Computed values

α-cristobalite SiO2(101) with 4.9 single silanols per nm², Si atom (in C3H9NSi; bonded to N and C, and to O of the surface) of the adsorbed product of the step O-SiMe2(NMe2)* + H → O-SiMe(NMe2)* + CH4 (earlier: SiMe2(NMe2)2 binds at O-H and loses NMe2 as HNMe2), coverage 0.61 per nm² by HSE06 ΔSCF on r²SCAN+rVV10 geometries (remark: its lab check passed, but had no case like this; the product may have lower forms) => Si 2p3/2 binding energy (referenced to the vacuum level of the adsorbate-free surface, calibrated to one measured line) 107.10 eV, silicon 2p3/2 core-electron binding energy shift (ΔCEBE) from the same level in the substrate -1.59 eV
O-precovered Ru(0001) (0.25 ML, hcp sites, 2×2), Si atom (in H4NSi3; bonded to 2 H and N, and to Ru of the surface) of reacted trisilylamine (split into H4NSi3 (on O and Ru) and 5 × H (on Ru)), adsorption density 0.99 nm⁻² by r²SCAN ΔSCF on r²SCAN+rVV10 geometries (remark: its lab check passed, but had no case like this; other products may be lower) => BE(Si 2p3/2) relative to the Fermi edge with single-line experimental calibration 99.63 eV